DFT results

We ran DFT-PBEsol on Ru45Al30N25 in the amorphous state (amorphized by a melt-quench cycle) (remark: its elements have begun to separate, so it may depend on the cell's size; not fully relaxed; a learned potential made the glass) and found that its minimum N–N interatomic distance is 2.58 angstrom, its shortest N–Al distance is 1.80 angstrom, its shortest N–Ru distance is 1.90 angstrom, its minimum Al–Al interatomic distance is 2.47 angstrom, its shortest Al–Ru distance is 2.37 angstrom and its minimum Ru–Ru interatomic distance is 2.34 angstrom.